Simulation summary

With r2SCAN, we obtain for Pu₃BiRb₄O₁₂ [I4/mmm] an energy of formation of -2.41 eV per atom.